Computed values

DFT (PBEsol) gives Mg3S4Sn (space group No. 123) (under +5.4% shear between [100] and [001]) a N(E) within ~0.2 eV of EF of 0.023 states/eV per atom, a strain-induced change in total energy of 6.034 meV/atom and a shearing stress (τ) of 1.856 GPa.
DFT-LDA predicts that SnTe4Ti (space group No. 156) (+1.5% biaxial (0001) strain at constant perpendicular cell length) has a N(E) within ~0.2 eV of EF of 0.587 states/eV per atom, a strain-induced change in total energy of 3.171 meV/atom and an average in-plane stress (σxx + σyy)/2 (tensile > 0) of 1.446 GPa.
r2SCAN meta-GGA gives Y3Ni2Cu (space group P4/mmm) an a-axis length of 3.396 Å, a lattice parameter c of 10.23 Å, a mass density of 6.302 g/cm3 and a ⟨dNN⟩ of 2.935 Å.
r2SCAN meta-GGA predicts that ZnAl6SnN8 (space group P-42m) has a computed band gap Eg of 2.4 eV.
DFT-LDA predicts that ScSnTe (space group No. 129) ((001)-plane biaxial strain: -0.5%) has a lowest q = 0 optical phonon frequency ν_opt (minus sign if imaginary) of 35.43 cm⁻¹.
WC gives C4CaY (space group No. 65) a volume of 14 Å³ per atom.
DFT-LDA gives AuCuNi2 (space group No. 65) an E_f of 0.1 eV/atom.
DFT (PBEsol) gives Ba3Ge2Se8Sr (space group No. 6) a ⟨ε∞⟩ of 6.437 and a zero-frequency electronic refractive index (directional average) of 2.537.
DFT-LDA predicts that Hg2ZnSe3 (space group P3m1) (at 8 GPa) has a volume of 23 Å³ per atom.
r2SCAN meta-GGA predicts that Cu2HfZr3 (space group No. 99) (remark: without LO-TO splitting) has a top zone-centre optical mode of 212 cm⁻¹.
r2SCAN meta-GGA gives Zr2Rh2AsP (space group P-4m2) an a-axis length of 4.253 Å, a lattice parameter c of 6.019 Å, a mass density of 7.536 g/cm3 and a ⟨dNN⟩ of 2.599 Å.
DFT (PBEsol) predicts that Br3ClK2O2Os (space group No. 42) (remark: doubtful: the cell and its end members may not have kept one structure) has a mixing energy relative to K2OsO2Cl4 and K2OsO2Br4 in the I4/mmm structure of 2.425 meV/atom.